Calculated properties

Calculations on hexagonal CaRh3Ge2 (No. 191) with r2SCAN yield an elastic constant (C11) of 234 GPa, an elastic constant (C12) of 74.5 GPa, an elastic constant (C13) of 116 GPa, an elastic constant (C33) of 318 GPa and an elastic constant (C44) of 84.7 GPa.

With r2SCAN, we obtain for monoclinic SrBiCuS3 (No. 11) an elastic constant (C44) of 20.8 GPa, an elastic constant (C55) of 23.5 GPa, an elastic constant (C66) of 42.2 GPa, an elastic constant (C15) of -2.9 GPa, an elastic constant (C25) of -1.9 GPa and an elastic constant (C35) of 0.2 GPa.

With r2SCAN, we obtain for HfPd2Zn (Fm-3m) an elastic constant (C11) of 186 GPa, an elastic constant (C12) of 155 GPa and an elastic constant (C44) of 57.1 GPa.

Calculations on monoclinic Hf2CuP (No. 11) with r2SCAN yield an elastic constant (C46) of 15.5 GPa.